| Compound | Symmetry | System | Method | Theoretical direct gap E_g,dir [eV] |
|---|---|---|---|---|
| O2 S1 Se1 Sn1 Sr2 | Cm | (100) in-plane biaxial strain of -1% | HSE06 hybrid DFT | 3.160 |
| FrCdCl3 | P63/mmc | - | HSE06 hybrid DFT | 5.033 |